DFT results

SiO₂(101) (α-cristobalite, 4.9 single silanols/nm²), band of the C-C stretch of CH bonded to two C and Zr (mixed with the bend of CH bonded to two C and Zr; the higher in wavenumber of 2 such; 2 modes per cell) at the reacting site after the step O-SiMe3* + ZrCp(NMe2)3 → O-Zr(C5H5)(NMe2)2* + SiMe3(NMe2) (earlier: SiMe3(NMe2) binds at O-H and loses NMe2 as HNMe2), cell area 1.6 nm² / r²SCAN+rVV10 (remark: such values missed their lab check in r2SCAN+rVV10; the product may have lower forms) / intensity-weighted band centre (harmonic) 1392 cm-1 / vibrational wavenumber in the harmonic approximation with hydrogen exchanged for deuterium 1362 cm-1